| formula | space group | case | method | remark | result |
|---|---|---|---|---|---|
| Cu2In | #63 | (001) plane strained biaxially by +1% | r2SCAN | - | density of states within about 0.2 eV of the Fermi level 0.268 states/eV per atom; energy relative to the unstrained cell 0.777 meV/atom; mean in-plane stress, positive in tension 0.895 GPa |
| In4NSbPAs | #8 | +0.75% strain applied along the [010] axis | PET-OMat-S+D3(BJ) (machine-learned potential) | - | lowest optical phonon at the zone centre (negative if imaginary) 35.70 cm⁻¹ |
| HfPdAgCd | #216 | - | PET-OMAD-S (machine-learned potential) | - | shear modulus (Hill average) 34.76 GPa; Young's modulus (Hill average) 95.89 GPa; elastic constant C11 148.8 GPa; elastic constant C12 124.2 GPa; elastic constant C44 67.34 GPa; Poisson's ratio (Hill average) 0.379 |
| ordered Mg0.8Zn0.2Se | #160 | under 1.5 GPa pressure | PBEsol | - | static permittivity 7.7 |
| Hf2V3Mn | #166 | - | optPBE-vdW | - | volume 15.7 Å³/atom |
| Rb5AgO2Te | #123 | - | GAM | - | bulk modulus 19 GPa |
| Zn2InGa3O8 | R-3m | - | evGW0@r²SCAN | - | theoretical band gap 4.19 eV |
| pentalithium gallate (Li5GaO4) | #10 | cell parameters taken from Li5InO4 | GW (G₀W₀@r²SCAN) | - | theoretical smallest direct gap 5.420 eV |
| AuInAg2 | #99 | cell parameters taken from AuInSn2 | r²SCAN+D3(BJ)-ATM | - | density of states within about 0.2 eV of the Fermi level 0.334 states/eV per atom |
| ZrRu2Sn | #225 | - | PET-OMAD-S (machine-learned potential) | - | volume 16.3 Å³/atom |
| RbMg4Sb3 | P4/mmm | - | WC | - | volume 30.7 Å³/atom |
| YZnSn2 | P4/nmm | -1% biaxial strain in the (001) plane | PBEsol | - | density of states within about 0.2 eV of the Fermi level 0.407 states/eV per atom; energy relative to the unstrained cell 1.747 meV/atom; mean in-plane stress, positive in tension -1.331 GPa |
| fluorine (F) | #12 | - | optB86b-vdW | - | lowest optical phonon at the zone centre (negative if imaginary) 43.49 cm⁻¹ |
| MgZn5Se4Te2 | #156 | - | HSE06 | - | theoretical smallest direct gap 1.582 eV; hole mass (harmonic mean over directions) 0.323 m_e |
| Hf2NbAlC4 | Pmmm | - | SevenNet-l3i5 (machine-learned potential) | without LO-TO splitting | top optical phonon 723 cm-1 |
| KIrSe2 | R-3m | - | GAM | - | volume 24.1 Å³/atom |
| Fr2MnI2Cl4 | #139 | +1% biaxial strain in (001), no Poisson relaxation | PBEsol | - | largest spin moment on one atom 2.913 μB; energy relative to the unstrained cell 0.675 meV/atom; mean in-plane stress, positive in tension 0.327 GPa |
| ordered Cd0.5Hg0.25Zn0.25Se | #25 | - | Stillinger-Weber (force field) | - | volume 26.5 Å³/atom |
| Sr2Mg2ZnAg3Si4 | #8 | - | r2SCAN | doubtful: it includes the strain energy of another functional's geometry | energy of formation -0.23 eV/atom |
| Te2As2Se | #166 | - | r²SCAN+D3(BJ) | without LO-TO splitting | top optical phonon 226 cm-1 |
| HfZr2Ru3 | #123 | -4.5% strain applied along the [001] axis | r2SCAN | - | volume 16.7 Å³/atom |
| ordered Cd0.75Hg0.25Se0.25Te0.75 | #160 | - | r2SCAN | without LO-TO splitting | top optical phonon 166 cm-1 |
| Y3Fe2Mg | P4/mmm | - | TASK | - | theoretical band gap 0.00 eV |
| KAgBr2 | #129 | - | MACE-MPA-0+D3(BJ) (machine-learned potential) | - | volume 32.5 Å³/atom |